At the DFT (r2SCAN) level, Nb₄Fe₂N (Fd3̄m) shows a magnetic moment of 0.69 μB per atom.

According to hybrid DFT (HSE06), ZrSn4O10 (P-1) has an average volume per atom of 12.2 Å3/atom.

At the r²SCAN+rVV10 level, MnGe₂Te₄ (R3̄m) shows a formation energy of -0.21 eV per atom.

According to r²SCAN+rVV10, ordered CdSe₀.₂₅S₀.₇₅ (P4̄3m) has a ρ_calc of 5.02 g/cm3, a decomposition energy ΔE_d (compound minus competing phases) of 6 meV/atom and a cohesive energy of the solid of 2.92 eV per atom.

According to r²SCAN+rVV10, a (101̄0) slab of BaBi₂S₄ (P6̄) has a surface energy γ of 0.65 J/m^2.

At the r²SCAN+rVV10 level, CsIr₂In₉ (P6/mmm) shows an average volume per atom of 24.9 Å3/atom.

According to DFT (r2SCAN), PuCuAl (Imma) has an average volume per atom of 18.1 Å3/atom.

According to hybrid DFT (HSE06), K₂Cu₂SnTe₄ (Fmm2) has a calculated minimum direct band gap of 1.01 eV, a calculated energy gap including spin-orbit interaction of 0.89 eV, a ρ_calc of 5.08 g/cm3 and a decomposition energy ΔE_d (compound minus competing phases) of 9 meV/atom.

At the hybrid DFT (HSE06) level, CuCdAsO₄ (Cmcm) shows a calculated band gap of 1.13 eV.

According to hybrid DFT (HSE06), CuCd₂GaTe₄ (I4̄2m) has a magnetic moment of 0.00 μB per atom.

At the DFT (r2SCAN) level, the (011) surface of Zr4Mo7SeO32 (P1) shows a surface energy γ of 0.46 J/m^2.

According to DFT (r2SCAN), KNaGeO₃ (Pna2₁) has a position of the hole polaron level relative to the valence band edge of 2.19 eV and a self-trapping energy E_ST of a hole of 0.94 eV.

According to r²SCAN+rVV10, Ge₃VS₈F₄₈ (P1̄) has a ρ_calc of 2.85 g/cm3, a decomposition energy ΔE_d (compound minus competing phases) of 7 meV/atom and a cohesive energy of the solid of 3.54 eV per atom.

According to r²SCAN+U, Na₂NiSnO₄ (P2/m) has an elastic shear modulus of 73 GPa and an elastic modulus of 181 GPa.

According to r²SCAN+rVV10, Rb₄In₂S₅ (P1̄) has a formation energy of -1.24 eV per atom.

At the DFT (r2SCAN) level, La3YSc4O12 (Pm) shows a formation energy of -3.83 eV per atom.